Compound; Symmetry; System; Theory; Remark; Result
TaW7; P4/mmm; -; EAM (force field); -; lowest ω_opt(Γ) (< 0 if imaginary) 125.2 cm-1
NbMo7; I4/mmm, tetragonal; -; r²SCAN; -; intrinsic resistivity at 300 K 5.4 μΩ cm
HfSn2S4Se2; Cm, monoclinic; +2.4% biaxial strain in the (001) plane; PET-OMAD-S+D3(BJ) (machine-learned potential); without LO-TO splitting; ω_max(Γ) 310 cm-1
BaPbF4; P4/mmm, tetragonal; -; DD-r2SCANH; -; calculated Eg 7.21 eV
barium aluminum niobate; P4/mmm, tetragonal; -; PBEsol; doubtful; static dielectric constant κ 208.3
Li2MgZnH6; R3, rhombohedral; at 12 GPa; PBEsol; doubtful: two programs disagree under PBEsol; refractive index difference ne − no 0.035
MgHgTe2; P-4m2, tetragonal; +1% biaxial strain in the (001) plane, other dimensions held; r²SCAN; -; lowest ω_opt(Γ) (< 0 if imaginary) 33.00 cm-1
Mg4PdAu3Al2; C2, monoclinic; -; optB86b-vdW; doubtful: it includes the strain energy of another functional's geometry; energy of mixing ΔE_mix (reference states: Mg2Pd2Al and Mg2Au2Al, both in space group Immm) -8.477 meV per atom
GaAl2N2P; P21; -; PBEsol; doubtful; electron band mass 0.41 mₑ
Ti3RhNi2; P4/mmm, tetragonal; -; r²SCAN; -; mean atomic volume 13.8 A^3/atom
Li2AgSbS4; I-42m; -; HSE06; -; calculated Eg 2.57 eV
Ti4CoSi; I422, tetragonal; -; PBEsol; -; mean atomic volume 14.7 A^3/atom
Li3NbS3Te; R3m, rhombohedral; -; PET-OMat-S (machine-learned potential); -; mean atomic volume 29.8 A^3/atom
anti-ThCr2Si2-type Er2BiO2; I4/mmm, tetragonal; -; HSEsol; -; magnetization M 1.19 μ_B/atom
Ti6BSb2; P-62m, hexagonal; -; MACE-MPA-0 (machine-learned potential); -; lowest ω_opt(Γ) (< 0 if imaginary) 101.3 cm-1
tetra-auricupride (AuCu); -; -1% uniaxial strain along [110]; TPSS; -; "D(E) averaged from about 0.2 eV below to about 0.2 eV above EF 0.296 states/eV per atom; average Fermi velocity 9.404 10⁵ m/s; E_strained − E_unstrained 0.396 meV per atom; σ (uniaxial, tension positive) -0.767 GPa"
YTiWIr2; I-4m2, tetragonal; -; r²SCAN; -; intrinsic resistivity at 300 K 26.4 μΩ cm
WVTe4; Amm2; -; r²SCAN; -; highest spin moment of any atom 1.255 Bohr magnetons
Au2SnSb; R-3m, rhombohedral; -; PET-OMat-S (machine-learned potential); doubtful: it relaxed to a cell whose proportions differ from the given one's by over 8%; "arithmetic mean of the Voigt and Reuss shear moduli 15.86 GPa; isotropic Young's modulus in the Voigt–Reuss–Hill (VRH) scheme 44.22 GPa; single-crystal elastic constant C11 85.44 GPa; single-crystal elastic constant C12 51.59 GPa; single-crystal elastic constant C13 67.52 GPa; single-crystal elastic constant C33 93.75 GPa"
Cs4Pt2S2TeSe; Cm, monoclinic; at 2 GPa; r²SCAN; -; "maximum first-shell bond length around selenium 2.487 Å; ΔV/V0 -5.885 %"
Zr2TiAu; P4/mmm, tetragonal; -; PBEsol; -; "direction-averaged resistivity scaling figure of merit (ρ0λ) 14.24 10⁻¹⁶ Ω m²; ρ0λ within the basal plane 11.52 10⁻¹⁶ Ω m²; ρλ figure of merit for c-axis transport 26.98 10⁻¹⁶ Ω m²; polycrystalline Poisson's ratio ν (Hill average) 0.351; vL (polycrystal) 4.439 km s⁻¹; polycrystalline transverse sound velocity 2.127 km s⁻¹"
CsKNa2Te2; P-3m1, trigonal; -; TM; -; heat of formation -1.04 eV atom⁻¹
Ti3InN; Pmmm, orthorhombic; on the lattice of Zr3InN; PBEsol; -; "D(E) averaged from about 0.2 eV below to about 0.2 eV above EF 0.857 states/eV per atom; intraband plasma frequency ωp (isotropic average) 2.588 eV; direction-averaged resistivity scaling figure of merit (ρ0λ) 18.52 10⁻¹⁶ Ω m²"
Ti2W2CN3; Pmm2; -; HSE03; -; mean atomic volume 10.0 A^3/atom